subsurface interstitial F under the Al/Ir-terminated IrAl(110) surface, 2.0 F atoms/nm², most stable site up to 2.15 Å deep by BEEF-vdW on rescaled rev-vdW-DF2 geometries (remark: the same calculation in rev-vdW-DF2 missed its lab check on pure metals; a whole plane shifted sideways, so it may depend on the slab's size; reference state: has an imaginary mode, so a lower structure may lie near) → energy relative to F on the surface 4.74 eV
free-standing defect-free H-phase MoS2 monolayer with one Ti adatom, at 4% biaxial tensile strain by HSE06+rVV10 on r²SCAN+rVV10 geometries (remark: the same calculation in r2SCAN+rVV10 missed its lab check; may not be converged) → binding energy (at its deepest site, against the free atom, positive if bound) 3.13 eV, energy relative to the free atom (at the transition state for passing through) -2.37 eV
wurtzite ZnO [P63mc], Mg on Zn's site next to a vacancy of Zn, charge +1, spin 3/2, about Cs symmetry, nucleus: Zn with 4 O at 1.94 to 2.00 Å, 2.0 Å from the atom with the most spin, mean of 2 alike, the higher in isotropic coupling's size of 2 such by PBEsol on HSE06 geometries (remark: the isotropic part lacks core polarization) → isotropic ⁶⁷Zn hyperfine coupling a -5.60 MHz, axial ⁶⁷Zn hyperfine coupling b (A∥ = a + 2b) -0.58 MHz
titanium tin carbide MAX phase, r2SCAN-optimized geometry by DFT-r2SCAN → mean Fermi velocity 5.73 ×10⁵ m/s